Calculated properties

Task: estimate the HISS result for Hf on Si's site near the interface of orthorhombic Hf0.5Zr0.5O2(100) on amorphous SiO2 (1.2 Å into the amorphous SiO2 from interface 2, at a site bonded to 4 O) (remark: one site in one model; shallow levels aren't counted; its rebonding leaves an atom further out short of a bond).
Answer: stable charge with the Fermi level at the VBM of orthorhombic Hf0.5Zr0.5O2 2 e and stable charge with the Fermi level at the CBM of orthorhombic Hf0.5Zr0.5O2 0.00 e